First-principles data

compound, space group, method, remark, excess enthalpy over a mechanical mixture of Pm-3m MnPd3 and Pm-3m AlPd3 [meV/atom]
MnAl2Pd9, P-3m1, BEEF-vdW, doubtful: the cell and its end members may not have kept one structure, -0.447